C7H4N3OTl (P21/c) by r2SCAN+rVV10 shifted to the HSE06 gap -> photon energy at which the direct absorption coefficient reaches 1 μm⁻¹ 3.00 eV, computed energy difference ΔE (absorption onset minus band gap) 0.08 eV, photon energy at which the direct absorption coefficient reaches 10 μm⁻¹ 3.03 eV, absorption coefficient at 589 nm from direct transitions 0.00 per μm, ideal solar cell efficiency for a 0.5 μm thick absorber with direct absorption only 4.4 %
C12H11ClN4O2 (P-1) by r2SCAN+rVV10 shifted to the HSE06 gap -> photon energy at which the direct absorption coefficient reaches 1 μm⁻¹ 3.69 eV, computed energy difference ΔE (absorption onset minus band gap) 0.01 eV, photon energy at which the direct absorption coefficient reaches 10 μm⁻¹ 3.71 eV, absorption coefficient at 589 nm from direct transitions 0.00 per μm, ideal solar cell efficiency for a 0.5 μm thick absorber with direct absorption only 0.6 %